PET-MAD, on structures that it relaxed and DFT didn't gives the (210) surface plane of HfCrSi (space group Pnma, orthorhombic) (remark: on (210), N next to Hf, H to Cr) a barrier to splitting adsorbed NH3 by a learned potential, which relaxed the structures of 0.94 eV and a transition-state energy for splitting NH3 by a learned potential, which relaxed the structures of -0.548 eV.